Calculated properties

## PtCa2SrBa (P4/mmm, tetragonal)
r2SCAN results
mean Bader basin volume (Ba): 48.4 Å³
mean Bader basin volume (Sr): 28.8 Å³
mean Bader basin volume (Ca): 25.4 Å³
mean Bader basin volume (Pt): 69.6 Å³